amorphous InGaZnO4 (cooled at 270 K/ps), O atom (neighbours In at 2.02 Å (which has 5 O), In at 2.16 Å (5 O), In at 2.25 Å (5 O); 2.64 Å from the defect) at an O vacancy (charge +1; the missing O was bonded to 3 In and 1 Ga; nearest metals In at 2.1 Å, In at 2.3 Å, Ga at 2.7 Å, In at 2.8 Å and In at 3.6 Å) by HSE06 on r2SCAN geometries (remark: a learned potential made the glass; it may ionize in a larger cell; this form is never the stable one in HSE06) → atomic s spin population ρ_s in the PAW sphere 0.011 electrons, p-projected spin density integrated over the atomic PAW sphere 0.055 electrons